First-principles data

Q: What does r2SCAN + one-dimensional multiphonon theory with HSE06 coupling give for H_i-V_N in beta-trisilicon tetranitride (3-coordinate N site, mean N–Si bond length 1.74 Å, spin-only moments 1 μB (charge -1) and 0 μB (charge -2), charge -1 in a higher-lying local minimum) (remark: one charge is never the lowest (negative U); from an extrapolated curve; other routes probably dominate; such values missed their lab check badly, and real capture can be far faster)?
A: The direct MPE hole capture cross section at 300 K (initial charge -2) is 1.1e-19 cm².

Task: estimate the HSE06 + one-dimensional multiphonon theory result for the Cu_Ge defect in rutile germanium(IV) oxide in P42/mnm, No. 136 (overall spin moment 3 μB when the defect charge is 0, 2 μB when it is -1) (remark: from an extrapolated curve; near or past the s-wave limit, so it only shows fast capture; such values missed their lab check badly, and real capture can be far faster).
Answer: direct MPE hole capture cross section at 300 K (initial charge -1) 6.1e-14 cm², direct MPE hole capture cross section at 150 K (initial charge -1) 5.4e-14 cm², direct MPE hole capture cross section at 450 K (initial charge -1) 7.4e-14 cm², hole capture coefficient Cp at 300 K by direct multiphonon capture, initial charge state -1 6.3e-07 cm³/s and Ea(σp) near 300 K, q = -1 before capture 0.01 eV

Task: estimate the DD-r2SCAN + one-dimensional multiphonon theory with HSE06 coupling result for Bi at the Al position in α-alumina (spin-polarized, total moment 0 μB at charge state 0 and 1 μB at charge state -1) (remark: from an extrapolated curve; depends on where the coupling is taken; such values missed their lab check badly, and real capture can be far faster).
Answer: direct multiphonon-emission cross section for conduction-band electron capture at 300 K, q = 0 1e-17 cm²

Task: estimate the DD-r2SCAN + one-dimensional multiphonon theory with HSE06 coupling result for V_Si-P_Si in 4H-carborundum (Si_h–Si_k site pair, M(q = -1) = 2 μ_B, M(q = -2) = 1 μ_B) (remark: from an extrapolated curve; such values missed their lab check badly, and real capture can be far faster).
Answer: direct multiphonon-emission cross section for conduction-band electron capture at 300 K, q = -1 1.5e-21 cm²

Task: estimate the HISS + one-dimensional multiphonon theory with HSE06 coupling result for H_i-S_N in gallium mononitride (GaN) (overall spin moment 0 μB when the defect charge is +2, 1 μB when it is +1) (remark: one charge is never the lowest (negative U); the pair isn't bound at some charges; from an extrapolated curve; near or past the s-wave limit, so it only shows fast capture; such values missed their lab check badly, and real capture can be far faster).
Answer: direct multiphonon-emission cross section for conduction-band electron capture at 300 K, q = +2 1.9e-12 cm²

Q: What does HSE06 + one-dimensional multiphonon theory give for the Mo_Al defect in aluminium nitride (AlN) (overall spin moment 0 μB when the defect charge is +3, 1 μB when it is +2) (remark: other routes probably dominate; the repulsion is overstated; such values missed their lab check badly, and real capture can be far faster)?
A: The direct MPE hole capture cross section at 300 K (initial charge +2) is 9.2e-24 cm², the direct MPE hole capture cross section at 450 K (initial charge +2) is 5.3e-23 cm², the hole capture coefficient Cp at 300 K by direct multiphonon capture, initial charge state +2 is 8.6e-17 cm³/s and the Ea(σp) near 300 K, q = +2 before capture is 0.12 eV.

Task: estimate the HISS + one-dimensional multiphonon theory with HSE06 coupling result for N_Si-Ge_Si in elemental silicon (Si) (overall spin moment 1 μB when the defect charge is 0, 0 μB when it is -1) (remark: such values missed their lab check badly, and real capture can be far faster).
Answer: direct multiphonon-emission cross section for conduction-band electron capture at 300 K, q = 0 4.5e-14 cm²

Q: What does r2SCAN + one-dimensional multiphonon theory with HSE06 coupling give for the Cr_Ga defect in CuAu-I ordered In0.5Ga0.5As in P-4m2, No. 115 (overall spin moment 3 μB when the defect charge is 0, 4 μB when it is -1) (remark: one charge would lose its carrier to a band; from an extrapolated curve; other routes probably dominate; such values missed their lab check badly, and real capture can be far faster)?
A: The direct MPE hole capture cross section at 300 K (initial charge -1) is 1.5e-16 cm².

Q: What does HSE06 + one-dimensional multiphonon theory give for H_i-C_O in bixbyite diindium trioxide (overall spin moment 1 μB when the defect charge is 0, 0 μB when it is -1) (remark: one charge is never the lowest (negative U); the carrier changes its orbital on the way; such values missed their lab check badly, and real capture can be far faster)?
A: The direct multiphonon-emission cross section for conduction-band electron capture at 300 K, q = 0 is 2.5e-17 cm², the direct multiphonon-emission cross section for conduction-band electron capture at 150 K, q = 0 is 2.4e-18 cm², the direct multiphonon-emission cross section for conduction-band electron capture at 450 K, q = 0 is 6.8e-17 cm², the Cn (300 K, direct multiphonon capture, defect charge q = 0 before capture) is 6.3e-10 cm³/s and the local Arrhenius activation energy of the electron-capture cross-section σn at about 300 K, trap charge 0 before capture is 0.07 eV.

Task: estimate the HISS + one-dimensional multiphonon theory with HSE06 coupling result for V_Zr-V_O in ordered Hf0.5Zr0.5O2 in Pc, No. 7 (O site, CN = 1 Hf + 2 Zr, ⟨d⟩ = 2.11 Å, M = 1 μB (q = -1) and 0 μB (q = -2)) (remark: one charge is never the lowest (negative U); the host also self-traps holes; from an extrapolated curve; near or past the s-wave limit, so it only shows fast capture; such values missed their lab check badly, and real capture can be far faster).
Answer: direct MPE hole capture cross section at 300 K (initial charge -2) 6.4e-14 cm²

Task: estimate the HSE06 + one-dimensional multiphonon theory result for H_i-Nb_Hf in baddeleyite-type hafnium(IV) oxide (net magnetization 1 μB (q = +1), 0 μB (q = 0), metastable geometry for q = +1) (remark: a lower electronic state was found; one vibration describes it poorly; the host also self-traps holes; such values missed their lab check badly, and real capture can be far faster).
Answer: direct MPE hole capture cross section at 300 K (initial charge 0) 1.8e-17 cm², direct MPE hole capture cross section at 150 K (initial charge 0) 2.1e-17 cm², direct MPE hole capture cross section at 450 K (initial charge 0) 2.1e-17 cm², hole capture coefficient Cp at 300 K by direct multiphonon capture, initial charge state 0 1.2e-10 cm³/s and Ea(σp) near 300 K, q = 0 before capture 0.00 eV

Q: What does r2SCAN + one-dimensional multiphonon theory with HSE06 coupling give for the Cu_Sn defect in cassiterite (tin(IV) oxide) (overall spin moment 3 μB when the defect charge is 0, 2 μB when it is -1) (remark: the spin is unsure; from an extrapolated curve; near or past the s-wave limit, so it only shows fast capture; such values missed their lab check badly, and real capture can be far faster)?
A: The direct MPE hole capture cross section at 300 K (initial charge -1) is 1.1e-13 cm².

Task: estimate the HSE06 + one-dimensional multiphonon theory result for the Fe_Zr defect in baddeleyite (zirconium(IV) oxide) (overall spin moment 6 μB when the defect charge is +2, 5 μB when it is +1) (remark: the host also self-traps holes; such values missed their lab check badly, and real capture can be far faster).
Answer: direct MPE hole capture cross section at 300 K (initial charge +1) 8.1e-19 cm², direct MPE hole capture cross section at 150 K (initial charge +1) 4.3e-20 cm², direct MPE hole capture cross section at 450 K (initial charge +1) 3.6e-18 cm², hole capture coefficient Cp at 300 K by direct multiphonon capture, initial charge state +1 5.2e-12 cm³/s and Ea(σp) near 300 K, q = +1 before capture 0.10 eV

Task: estimate the DD-r2SCAN + one-dimensional multiphonon theory with HSE06 coupling result for H_i-V_Zn in zinc monoxide (ZnO) (overall spin moment 2 μB when the defect charge is +1, 1 μB when it is 0) (remark: the carrier changes its orbital on the way; from an extrapolated curve; other routes probably dominate; such values missed their lab check badly, and real capture can be far faster).
Answer: direct multiphonon-emission cross section for conduction-band electron capture at 300 K, q = +1 1.8e-22 cm²

Task: estimate the HISS + one-dimensional multiphonon theory with HSE06 coupling result for the Zn_Hf defect in zircon-type hafnium(IV) silicate (net magnetization 0 μB (q = 0), 1 μB (q = -1), metastable geometry for q = -1) (remark: a lower electronic state was found; one charge is never the lowest (negative U); one vibration describes it poorly; other routes probably dominate; such values missed their lab check badly, and real capture can be far faster).
Answer: direct MPE hole capture cross section at 300 K (initial charge -1) 2e-22 cm²

Task: estimate the DD-r2SCAN + one-dimensional multiphonon theory with HSE06 coupling result for the Pb_Cd defect in cadmium(II) telluride (CdTe) (overall spin moment 0 μB when the defect charge is +2, 1 μB when it is +1) (remark: other routes probably dominate; such values missed their lab check badly, and real capture can be far faster).
Answer: direct MPE hole capture cross section at 300 K (initial charge +1) 1.6e-20 cm²

Task: estimate the HSE06 + one-dimensional multiphonon theory result for As_Si-Al_Si in alpha-quartz silicon(IV) oxide (overall spin moment 0 μB when the defect charge is 0, 1 μB when it is -1) (remark: one charge is never the lowest (negative U); near or past the s-wave limit, so it only shows fast capture; such values missed their lab check badly, and real capture can be far faster).
Answer: direct multiphonon-emission cross section for conduction-band electron capture at 300 K, q = 0 2e-13 cm², direct multiphonon-emission cross section for conduction-band electron capture at 150 K, q = 0 3e-13 cm², direct multiphonon-emission cross section for conduction-band electron capture at 450 K, q = 0 1.5e-13 cm², Cn (300 K, direct multiphonon capture, defect charge q = 0 before capture) 3.4e-06 cm³/s and local Arrhenius activation energy of the electron-capture cross-section σn at about 300 K, trap charge 0 before capture -0.02 eV

Task: estimate the r2SCAN + one-dimensional multiphonon theory with HSE06 coupling result for the N_O defect in anatase (titanium(IV) oxide) (net magnetization 0 μB (q = +1), 1 μB (q = 0), metastable geometry for q = +1) (remark: one charge is never the lowest (negative U); a lower electronic state was found; other routes probably dominate; such values missed their lab check badly, and real capture can be far faster).
Answer: direct multiphonon-emission cross section for conduction-band electron capture at 300 K, q = +1 3e-24 cm²

Q: What does HISS + one-dimensional multiphonon theory with HSE06 coupling give for the Sr_La defect in hexagonal lanthanum sesquioxide (overall spin moment 2 μB when the defect charge is +1, 1 μB when it is 0) (remark: the same atoms are lower as another defect; the host also self-traps holes; such values missed their lab check badly, and real capture can be far faster)?
A: The direct MPE hole capture cross section at 300 K (initial charge 0) is 4.3e-15 cm².

Task: estimate the HSE06 + one-dimensional multiphonon theory result for Cu on In's site in zinc-blende InP in F-43m (net spin 1 μB at charge -1 and 0 μB at charge -2) (remark: from an extrapolated curve; other routes probably dominate; such values missed their lab check badly, and real capture can be far faster).
Answer: direct MPE hole capture cross section at 300 K (initial charge -2) 3.9e-20 cm², direct MPE hole capture cross section at 150 K (initial charge -2) 4.9e-22 cm², direct MPE hole capture cross section at 450 K (initial charge -2) 9.9e-19 cm², hole capture coefficient Cp at 300 K by direct multiphonon capture, initial charge state -2 5.5e-13 cm³/s and Ea(σp) near 300 K, q = -2 before capture 0.20 eV

Q: What does DD-r2SCAN + one-dimensional multiphonon theory with HSE06 coupling give for V_O-S_O in β-gallium sesquioxide (on O bonded to 3 Ga at 1.91 Å on average and O bonded to 3 Ga at 1.87 Å on average, magnetization 1 μB per cell at charge +1 and 0 μB per cell at charge 0, not the lowest-energy form at charge +1) (remark: one charge is never the lowest (negative U); other routes probably dominate; such values missed their lab check badly, and real capture can be far faster)?
A: The direct multiphonon-emission cross section for conduction-band electron capture at 300 K, q = +1 is 7e-17 cm².

Task: estimate the HISS + one-dimensional multiphonon theory with HSE06 coupling result for vanadium replacing boron in boron nitride (BN) in F-43m, No. 216 (overall spin moment 1 μB when the defect charge is +1, 2 μB when it is 0) (remark: other routes probably dominate; depends on where the coupling is taken; such values missed their lab check badly, and real capture can be far faster).
Answer: direct MPE hole capture cross section at 300 K (initial charge 0) 7.4e-24 cm²

Q: What does DD-r2SCAN + one-dimensional multiphonon theory with HSE06 coupling give for the Bi_Si defect in sinoite (disilicon dinitride oxide) (overall spin moment 1 μB when the defect charge is 0, 0 μB when it is -1) (remark: from an extrapolated curve; other routes probably dominate; depends on where the coupling is taken; such values missed their lab check badly, and real capture can be far faster)?
A: The direct MPE hole capture cross section at 300 K (initial charge -1) is 7.4e-22 cm².